At the PBEsol level, tetragonal MgH2 (remark: without LO-TO splitting) shows a highest optical phonon frequency at Γ of 1479 1/cm.